hybrid DFT (HSE06) gives LiBa4AuC2O10 (I-42m) an elastic Debye temperature of 317.3 K.
hybrid DFT (HSE06) gives Hf2SiGeO8 (I-4m2) a calculated smallest direct gap of 6.892 eV.
DFT-PBEsol predicts that Co4Al3Ge (P4/mmm) (remark: without LO-TO splitting) has a highest zone-center phonon frequency of 385 cm⁻¹.
DFT (LDA) predicts that HfOHI (R-3m) has a volume of 14.9 Å³ per atom.
LDA+U predicts that CuC2N2Se2 (P-1) has a largest spin moment on one atom of 0.431 μB.
DFT-PBEsol predicts that MnFeGa2 (Fm-3m) (on the lattice of MnFeAl2) has a lowest optical phonon at the zone centre (negative if imaginary) of 190.6 cm⁻¹.
HSE03 gives YC (R-3m) (constrained to the YB lattice) a density of states within about 0.2 eV of the Fermi level of 0.461 states/eV per atom and a mean Fermi velocity of 4.701 10⁵ m/s.
DFT (r2SCAN) gives TaNbRu (I4mm) a calculated band gap of 0.00 eV.